[GFN1-xTB (tight binding)] PdPt₃Se₈ (R-3, no. 148), +1.6% (0001) biaxial strain: mean atomic volume = 20.0 Å³/atom
[GGA-PBEsol] CuZnF₅ (C2/m, no. 12): total magnetic moment per atom = 0.16 μB per atom
[GFN1-xTB (tight binding)] Nb₁₁Cr (Cmmm, no. 65): mean atomic volume = 18.2 Å³/atom
[MACE-MPA-0 (machine-learned potential)] ZrTi5Ga2O2 (Amm2) (remark: without LO-TO splitting): highest-frequency Γ mode without LO–TO splitting = 421 cm-1